DFT results

hybrid DFT (HSE06) run on CaCu3Ti4O12 [Im-3] finished: theoretical bandgap = 3.23 eV; vs expt.: band gap 2.0 eV (photocatalyst sample)
hybrid DFT (HSE06) run on monoclinic Zr3TiSi4 [Pm, #6] finished: theoretical bandgap = 0.00 eV
hybrid DFT (HSE06) run on LuAu3 [Pmmn] finished: theoretical bandgap = 0.00 eV
DFT (r2SCAN) run on tetragonal Zr2TiIr9 [P4/mmm, #123] finished: theoretical bandgap = 0.00 eV
hybrid DFT (HSE06) run on monoclinic Na3CeSb2S6 [C2/m, #12] finished: theoretical bandgap = 2.42 eV
hybrid DFT (HSE06) run on KLiAgPS4 [I-4] finished: theoretical bandgap = 2.98 eV
hybrid DFT (HSE06) run on triclinic C8H24Ge2InP [P-1, #2] finished: theoretical bandgap = 4.85 eV
hybrid DFT (HSE06) run on monoclinic Sr2BiCrO6 [C2/m, #12] finished: theoretical bandgap = 1.94 eV